Ti2Rh4Ni2B (I4/mmm), (101) surface, 4.4 Å film
functional: DFT-PBEsol
DOS near E<sub>F</sub> (about ±0.2 eV): 1.380 states/eV per atom

RbCl<sub>3</sub> (R-3m, #166), fluorine atom occupying a chlorine lattice site (F<sub>Cl</sub>) (2-fold site), dopant: F, 8.33%
functional: PBE0
calculated energy separation between the highest filled and lowest empty states: 3.791 eV

Hf2Zr3N5 (I4/mmm), (110) surface, 9.1 Å film
functional: HISS
calculated energy band gap: 0.00 eV

AsSe2 (C2/m), sheet, 3 layers
functional: rVV10
ionization energy: 4.86 eV

Fe2Co (I4/mmm), neutral Co vacancy, 27-atom cell
functional: DFT (LDA)
DOS near E<sub>F</sub> (about ±0.4 eV): 0.888 states/eV per atom
spin polarization near E<sub>F</sub>: -46.14 %
total spin magnetic moment of the cell: 60.28 Bohr magnetons
largest atomic spin magnetic moment: 2.603 Bohr magnetons

perovskite YbCoO<sub>3</sub>(001) surface, film thickness 10.0 Å
functional: DFT-r2SCAN
remark: 4f levels left out
electron affinity χ: 4.61 eV

β-beryllium oxide
functional: DSH
calculated widest band gap in the vicinity of the Fermi level: 11.13 eV
calculated energy separation between the highest filled and lowest empty states: 11.13 eV
measured: BeO (P63mc): band gap 10.5 eV

VMoTaO<sub>6</sub>(100) surface (P-42<sub>1</sub>m, #113), film thickness 4.8 Å
functional: DFT-HSE06
remark: doubtful: differences from other cells or methods may come from unequal k-meshes, smearings or other settings
largest atomic spin magnetic moment: 1.431 Bohr magnetons

SnSi<sub>4</sub>CGe<sub>4</sub> (P1, #1)
functional: WC
remark: doubtful: it includes the strain energy of another functional's geometry
ΔE<sub>mix</sub> vs. I-4 Si<sub>5</sub>CGe<sub>4</sub> and I-4 Sn<sub>5</sub>CGe<sub>4</sub>: 8.257 meV per atom

Hf<sub>3</sub>ZrBi<sub>2</sub>As<sub>2</sub>(11-20) surface (P3m1, #156), film thickness 7.8 Å
functional: DFT-HSE06
work function: 4.11 eV

FePdNi4 (C2/m), (100) surface, 7.5 Å film
functional: DFT-HSE06
remark: doubtful: it includes the strain energy of another functional's geometry
specific surface energy: 1.85 J/m^2

Ba<sub>4</sub>Ni (Fdd2, #43), neutral interstitial barium (Ba<sub>i</sub>), supercell size: 30 atoms
functional: DFT-r2SCAN
maximum host-atom displacement: 1.288 angstrom